First-principles data

| Crystal | Case | Functional | Remark | ¹⁷O quadrupole coupling C_Q (eQV_zz/h) [MHz] |
|---|---|---|---|---|
| amorphous InGaZnO4 of low density (4.75 g/cm³) | O atom (bonded to 1 In, 1 Ga and 1 Zn at 1.83 to 2.10 Å), defect-free, quenched sample 2 | LAK on r2SCAN geometries | such values missed their lab check; a learned potential made the glass | 3.00 |